Task: estimate the GGA-PBEsol result for HfP2O6F2 (space group P-3m1, No. 164) (remark: doubtful).
Answer: directionally averaged hole effective mass (harmonic mean) 2.147 m0

Task: estimate the LDA result for the cesium potassium hydride Cs3KH4 (space group Cmmm, No. 65) (remark: doubtful).
Answer: directionally averaged hole effective mass (harmonic mean) 0.554 m0

Q: What does GGA-PBEsol give for the strontium lanthanum fluoride SrLa2F8 (space group C2/m, No. 12) (remark: doubtful)?
A: The directionally averaged hole effective mass (harmonic mean) is 1.824 m0.

Q: What does r²SCAN give for the cesium rubidium magnesium hydride Cs2RbMg3H9 (space group R-3m, No. 166)?
A: The directionally averaged hole effective mass (harmonic mean) is 1.173 m0, the highest zone-center phonon frequency of the computed cell is 1256 cm-1 and the enthalpy of mixing ΔH_mix from the R-3m end members CsMgH3 and RbMgH3 is 0.681 meV per atom.